Computed values

## Mg3ZnS4 (P-43m), self-trapped electron
r2SCAN results
remark: no self-trapped carrier was found
trapping energy: 0.00 eV

## NaInGe2Cl8 (#2)
r²SCAN+rVV10 results
layer electron affinity: 3.25 eV
layer thickness between outermost nuclei: 5.68 Å
layer spacing in the crystal: 6.80 Å
shortest contact between layers: 3.11 Å